First-principles data

## quartz (silicon dioxide) (No. 154), Hg-on-Si substitution, lowest-energy configuration for each charge state
HSEsol results
remark: a doubtful state; depends on the cell's size; not checked against measurements
pressure coefficient of ε(0/-1) − E$_V$: -123 meV/GPa
pressure dependence of the (0/-1) level depth below E$_C$, d(E$_C$ − E$_T$)/dP: 227 meV/GPa

## rhombohedral lanthanum aluminum oxide, pair made of an O monovacancy and an O monovacancy, lowest-energy configuration for each charge state
hybrid DFT (HSE06) results
remark: rough, as the host's stress is far from linear; not checked against measurements
pressure coefficient of ε(+1/0) − E$_V$: -6 meV/GPa
pressure dependence of the (+1/0) level depth below E$_C$, d(E$_C$ − E$_T$)/dP: -3 meV/GPa